Calculated properties

When the recoil ejection of Al from the surface of fluorinated α-phase Al2O3(0001), 5.1 terminal and 5.1 bridging fluorine atoms per square nanometre (kick along the outward normal to the Al atom, which has 5 Al-O and 1 Al-F bonds to the surface and lies 3.24 Å below the highest atom, 1.37 nm² cell at 0 K) is calculated with r²SCAN molecular dynamics (remark: not checked against measurements; it probably comes clear as an ion, and the cost of making it neutral is counted; it probably has to squeeze past another atom; from the kinematics of one elastic head-on hit from behind, so not a sputtering threshold), the minimum He ion energy needed to transfer the threshold recoil energy is 54.6 eV, the minimum Ne ion energy needed to transfer the threshold recoil energy is 25.1 eV, the minimum Ar ion energy needed to transfer the threshold recoil energy is 25.5 eV, the minimum Kr ion energy needed to transfer the threshold recoil energy is 33.3 eV, the minimum Xe ion energy needed to transfer the threshold recoil energy is 43.4 eV and the minimum electron kinetic energy needed to reach the recoil threshold is 244 keV. When the recoil ejection of Zn from the surface of bare wurtzite ZnO(10-10) (kick along the outward normal to the Zn atom, which has 3 Zn-O bonds to the surface and lies 0.34 Å below the highest atom, 1.34 nm² cell at 0 K) is calculated with r²SCAN molecular dynamics (remark: not checked against measurements; from the kinematics of one elastic head-on hit from behind, so not a sputtering threshold), the minimum He ion energy needed to transfer the threshold recoil energy is 44.1 eV, the minimum Ne ion energy needed to transfer the threshold recoil energy is 13.3 eV, the minimum Ar ion energy needed to transfer the threshold recoil energy is 10.2 eV, the minimum Kr ion energy needed to transfer the threshold recoil energy is 9.74 eV, the minimum Xe ion energy needed to transfer the threshold recoil energy is 10.8 eV and the minimum electron kinetic energy needed to reach the recoil threshold is 233 keV. We ran r²SCAN molecular dynamics on the recoil ejection of F from the surface of amorphous HfO2 with 6.7 OH per nm², then modified (added HF: 0.8 per nm²) (kick along the outward normal to the F atom, which has 1 F-Hf bond to the surface and lies 0.48 Å below the highest atom, 1.19 nm² cell at 0 K) (remark: not checked against measurements; the fragment may still share charge with the slab where its flight was stopped; a learned potential made the glass; from the kinematics of one elastic head-on hit from behind, so not a sputtering threshold) and found that its minimum He ion energy needed to transfer the threshold recoil energy is 14.8 eV, its minimum Ne ion energy needed to transfer the threshold recoil energy is 8.51 eV, its minimum Ar ion energy needed to transfer the threshold recoil energy is 9.73 eV, its minimum Kr ion energy needed to transfer the threshold recoil energy is 14.1 eV, its minimum Xe ion energy needed to transfer the threshold recoil energy is 19.2 eV and its minimum electron kinetic energy needed to reach the recoil threshold is 68.9 keV. When the recoil ejection of Cl from the surface of initially bare TiN(100), then modified (N replaced by 3 Cl: 2.8 per nm²) (kick along the outward normal to the Cl atom, which has 3 Cl-Ti bonds to the surface and lies 1.02 Å below the highest atom, 0.71 nm² cell at 0 K) is calculated with r²SCAN molecular dynamics (remark: not checked against measurements; the fragment may still share charge with the slab where its flight was stopped; from the kinematics of one elastic head-on hit from behind, so not a sputtering threshold), the minimum He ion energy needed to transfer the threshold recoil energy is 14.0 eV, the minimum Ne ion energy needed to transfer the threshold recoil energy is 5.50 eV, the minimum Ar ion energy needed to transfer the threshold recoil energy is 5.11 eV, the minimum Kr ion energy needed to transfer the threshold recoil energy is 6.09 eV, the minimum Xe ion energy needed to transfer the threshold recoil energy is 7.60 eV and the minimum electron kinetic energy needed to reach the recoil threshold is 76.5 keV. We ran r²SCAN molecular dynamics on the recoil ejection of F from the surface of initially clean Al(100) surface with F at a coverage of 3.1 × 10¹⁴ cm⁻² (kick along the outward normal to the F atom, which has 1 F-Al bond to the surface and is outermost, 1.27 nm² cell at 0 K) (remark: this method missed its lab check on differences between elements' cohesive energies; from the kinematics of one elastic head-on hit from behind, so not a sputtering threshold) and found that its minimum He ion energy needed to transfer the threshold recoil energy is 14.0 eV, its minimum Ne ion energy needed to transfer the threshold recoil energy is 8.04 eV, its minimum Ar ion energy needed to transfer the threshold recoil energy is 9.19 eV, its minimum Kr ion energy needed to transfer the threshold recoil energy is 13.3 eV, its minimum Xe ion energy needed to transfer the threshold recoil energy is 18.2 eV and its minimum electron kinetic energy needed to reach the recoil threshold is 65.4 keV. When the recoil ejection of F from the surface of initially bare cubic TaN(100), then modified (added F: 7.8 per nm²) (kick along the outward normal to the F atom, which has 1 F-Ta bond to the surface and is outermost, 0.77 nm² cell at 0 K) is calculated with r²SCAN molecular dynamics (remark: not checked against measurements; r2SCAN probably overstates the slab's magnetism; from the kinematics of one elastic head-on hit from behind, so not a sputtering threshold), the minimum He ion energy needed to transfer the threshold recoil energy is 10.4 eV, the minimum Ne ion energy needed to transfer the threshold recoil energy is 5.97 eV, the minimum Ar ion energy needed to transfer the threshold recoil energy is 6.83 eV, the minimum Kr ion energy needed to transfer the threshold recoil energy is 9.90 eV, the minimum Xe ion energy needed to transfer the threshold recoil energy is 13.5 eV and the minimum electron kinetic energy needed to reach the recoil threshold is 49.3 keV. When the recoil ejection of Mg from the surface of hydroxylated MgO(111), with 13.1 bridging OH per nm² (kick along the outward normal to the Mg atom, which has 6 Mg-O bonds to the surface and lies 2.02 Å below the highest atom, 0.91 nm² cell at 0 K) is calculated with r²SCAN molecular dynamics (remark: not checked against measurements; it probably comes clear as an ion, and the cost of making it neutral is counted; it probably has to squeeze past another atom; from the kinematics of one elastic head-on hit from behind, so not a sputtering threshold), the minimum He ion energy needed to transfer the threshold recoil energy is 44.3 eV, the minimum Ne ion energy needed to transfer the threshold recoil energy is 21.7 eV, the minimum Ar ion energy needed to transfer the threshold recoil energy is 22.9 eV, the minimum Kr ion energy needed to transfer the threshold recoil energy is 30.9 eV, the minimum Xe ion energy needed to transfer the threshold recoil energy is 40.8 eV and the minimum electron kinetic energy needed to reach the recoil threshold is 199 keV.